compound, space group, theory, effective mass of electrons [m₀]
orthorhombic ordered InSe0.5S0.5, Pmn21, r2SCAN+D3(BJ), 0.15
FeC6Sn2N6, P-3, revTPSS, 1.97
cubic Al2MnV, F-43m, HISS, 0.67
monoclinic ordered In0.25Ga0.75P0.75As0.25, Pm, r2SCAN meta-GGA, 0.12